Calculations on B substituting for the C atom at a dangling-bond site (three Si back bonds) near the interface between SiO2 and the polar faces of 4H-SiC (in the 4H-SiC, 0.9 Å away from interface 2 with SiO2, C face (000-1)) with HSE06 hybrid DFT (remark: one site in one model; this method missed its lab check) yield an isotropic B-11 hyperfine coupling constant of the atom with the largest spin density, charge state -1 of 154.2 MHz.